DFT results

Within r²SCAN, a B_{O} center in BiLa3O in R-3m, no. 166 (site fraction 1/7) is found to have an energy of substitution of 5.65 eV.